First-principles data

| Formula | Space group | System | Method | Quadrupole coupling eQVzz/h of ²⁷Al [MHz] | Net spin on the atom (in its Voronoi cell) [electrons] |
|---|---|---|---|---|---|
| wurtzite AlN | P63mc | Li on Al's site next to S on N's site, charge +1, spin 1, about Cs symmetry, nucleus: Al with 4 N at 1.87 to 1.89 Å, 1.89 Å from the atom with the most spin, mean of 4 alike | DD-PBE0 on HSE06 geometries | -3.62 | -0.003 |